DFT results

Q: What does HSE12s give for K2LiIrCl6 (I4/m)?
A: The calculated band gap is 3.55 eV.